Simulation summary

Crystal; Space group; Case; Method; Remark; net magnetization [μ_B/atom]
CrFe5Al4; P4/mmm; -; TASK; doubtful; 0.98
SnCuF₆; P3̄1c, #163; -; PBEsol; -; 0.12
CoAg; R-3m; +1.6% biaxial strain in the (0001) plane; r²SCAN; -; 0.94
Ni₇PtMnFe₃; Pmmm, #47; -; HSE06; -; 1.71
FeRbO₆I; P312, #149; -; revPBE0; -; 0.22
AuFe₂WN; P4/mmm, #123; keeping the CrFe₂AuN lattice; LAK; -; 1.03
TmCsS₂; R3̄m, #166; -; r²SCAN; -; 0.50
Ir₆FeTi; P6̄m2, #187; -; LDA; not the ground state; 0.25
VCrMnGe; F-43m; -1.2% uniaxial strain along [110]; r²SCAN; doubtful; 0.50
Fe₅NbHf₄; P4/mmm, #123; ferromagnetic (100) planes stacked antiferromagnetically; r²SCAN; -; 0.00
Ni₂Mn; C2/m, #12; ε = +2.25% along [010], all other strain components zero; r²SCAN; -; 0.00
PtPdMnO₆; P3̄1c, #163; ferromagnetic (0001) planes stacked antiferromagnetically; HSE06; -; 0.00